Computed values

monoclinic Ti$_2$KF$_7$ [C2, No. 5] was studied in r2SCAN+U, where its energy of formation equals -3.56 eV per atom.
trigonal NiCu$_6$S$_7$ [P3m1, No. 156] was studied in r2SCAN, where its energy of formation equals -0.30 eV per atom.
Ra2BiPaO6 [R-3, rhombohedral] was studied in r2SCAN, where its energy of formation equals -2.91 eV per atom.
rock-salt RbCl was studied in PBE, where its energy of formation equals -1.99 eV per atom. In experiments on it, the formation enthalpy is -435 kJ/mol (298 K).
monoclinic PbBeO$_4$H$_4$ [P2$_1$, No. 4] was studied in r2SCAN+rVV10, where its energy of formation equals -1.47 eV per atom.
KBa3Nd2Zn12 [Imm2] was studied in r2SCAN, where its energy of formation equals -0.23 eV per atom.
Within r2SCAN, rhombohedral OsCsF$_6$ [R$\bar{3}$, No. 148] is found to have an energy of formation of -2.43 eV per atom.
Within r2SCAN, tetragonal Mn$_2$N [P4/mmm, No. 123] is found to have an energy of formation of -0.48 eV per atom.